First-principles data

At the DFT (r2SCAN) level, K7Ta(SO4)6 [R-3] shows a field gradient Vzz (Ta) of -4.44 ×10²¹ V/m², a field gradient's asymmetry (Ta) of 0.00, a quadrupole coupling size (Ta) of 340 MHz, a highest NQR line (Ta) of 72.9 MHz, a field gradient Vzz (S) of 6.26 ×10²¹ V/m² and a field gradient's asymmetry (S) of 0.09.

According to DFT (r2SCAN), BaLaMgNbO6 [F-43m, cubic] has a field gradient Vzz (Ba) of 0.00 ×10²¹ V/m², a field gradient Vzz (La) of 0.00 ×10²¹ V/m², a field gradient Vzz (Mg) of 0.00 ×10²¹ V/m², a field gradient Vzz (Nb) of 0.00 ×10²¹ V/m², a field gradient Vzz (O) of 3.27 ×10²¹ V/m² and a field gradient's asymmetry (O) of 0.02.

According to DFT (r2SCAN), Mg2PdCuGe2 [Ibam, orthorhombic] has a field gradient Vzz (Ge) of -4.00 ×10²¹ V/m², a field gradient's asymmetry (Ge) of 0.31, a quadrupole coupling size (Ge) of 19.0 MHz and a highest NQR line (Ge) of 3.14 MHz.

According to DFT (r2SCAN), Ba2Pt3AgGe4 [P-4m2, tetragonal] has a field gradient Vzz (Ba) of 2.43 ×10²¹ V/m², a field gradient's asymmetry (Ba) of 0.88, a quadrupole coupling size (Ba) of 13.8 MHz, a highest NQR line (Ba) of 7.77 MHz, a field gradient Vzz (Ag) of 4.83 ×10²¹ V/m² and a field gradient's asymmetry (Ag) of 0.00.